First-principles data

LaOH in F-43m, neutral Li at an interstitial site (Li_i), 24-atom host supercell
functional: TM
remark: doubtful
net spin moment of the cell: 0.980 μB

indium gallium phosphide InGa6P7 in P1, neutral missing P atom (V_P) (site 3 of 4), 28-atom host supercell
functional: PBEsol+D3
remark: doubtful: the moment doesn't fit the electron count, so bands are partly filled on this k-mesh
net spin moment of the cell: 0.582 μB
largest spin moment on one atom: 0.084 μB

intermetallic VWMoMn in F-43m, neutral missing Mo atom (Va_Mo), 32-atom host supercell
functional: r²SCAN+rVV10
remark: doubtful: the moment doesn't fit the electron count, so bands are partly filled on this k-mesh
net spin moment of the cell: 1.075 μB
largest spin moment on one atom: 1.803 μB

Li2MoOF5 in Cm, neutral Mo-on-Li antisite (Mo_Li), 27-atom host supercell
functional: r²SCAN+rVV10
net spin moment of the cell: 8 μB

GaAl4P2As3 in R3m, Cd incorporated on the Ga sublattice (Cd_Ga), 1/4 substitution
functional: LDA
remark: doubtful: the moment doesn't fit the electron count, so bands are partly filled on this k-mesh
net spin moment of the cell: 0.551 μB
largest spin moment on one atom: 0.069 μB

Mg2SnSiN4 in P2_1, C incorporated on the N sublattice (C_N) (site 4 of 4), 1/16 substitution
functional: PBEsol
net spin moment of the cell: 1 μB
largest spin moment on one atom: 0.397 μB

LiBaPO4 in Cc, N substituting for O (site 2 of 4), 1 in 24
functional: PBEsol
net spin moment of the cell: 1 μB
largest spin moment on one atom: 0.495 μB

indium aluminum arsenide In7AlAs8 in R3m, neutral missing As atom (V_As) (site 8 of 8), 48-atom host supercell
functional: PBEsol
remark: doubtful
net spin moment of the cell: 0.122 μB
largest spin moment on one atom: 0.014 μB